| compound | space group | functional | result |
|---|---|---|---|
| Ba2Ag3BiSb4 | P-4m2, #115 | r2SCAN+rVV10 | average Bader charge of Ba 1.34 e; average Bader charge of Ag -0.21 e; average Bader charge of Bi 0.08 e; average Bader charge of Sb -0.53 e |
| Nb3S | I-42m, #121 | DFT-r2SCAN | R(450 nm) 60 %; R(550 nm) 60 %; R(633 nm) 62 %; R(650 nm) 63 % |